Computed values

In2Ta3S6 [P-62m] was studied in r²SCAN, where its ρ_calc equals 6.86 g/cm3, its signed distance to the hull of all other phases (positive above) equals 10 meV/atom, its cohesive energy equals 5.28 eV per atom and its DOS(EF) equals 0.24 per eV per atom.